First-principles data

| Crystal | Symmetry | System | Method | Remark | A_iso(⁶⁹Ga) [MHz] | Axial hyperfine coupling constant b of ⁶⁹Ga (with A∥ = a + 2b) [MHz] |
|---|---|---|---|---|---|---|
| wurtzite GaN | P63mc | Sn on Ga's site next to a vacancy of Ga, charge +1, spin 3/2, about Cs symmetry, nucleus: Ga with 4 N at 1.93 to 1.94 Å, 1.94 Å from the atom with the most spin, mean of 2 alike | DD-PBE0 on HSE06 geometries | the ground state is unsure; the isotropic part lacks core polarization | -31.9 | 1.25 |